Simulation summary

Within ωB97M-V/SMD//B3LYP-D4 with no outer waters, the aqueous [Co(C2H4NO2)(OH)(H2O)3] complex (octahedral, quartet, ligand bound by 1 amine N and 1 carboxyl O; ligand, in any protonation state: glycinate) is found to have a Wiberg bond order between cobalt and the coordinated carboxyl oxygen of 0.17, a ligand amine N–Co Wiberg bond order of 0.20, a Wiberg index W_Co–OH of 0.33 and a Wiberg index of the cobalt–water bond of 0.12.